Q: What does r²SCAN+rVV10 give for the etch step (*Si)(*SiH)Si(OH)2 + H2O(g) + NH3(g) → (*SiH)Si(OH)3 + *SiH + NH3(g) (H2O breaking the Si-Si back bond, with NH3 as the proton's relay; once the site has reacted with 1 H2O) on Si(110), with one H on each top Si atom (1.25 nm² cell)?
A: The final-state length of the newly formed Si–O bond is 1.64 Å and the final-state length of the newly formed Si–H bond is 1.49 Å.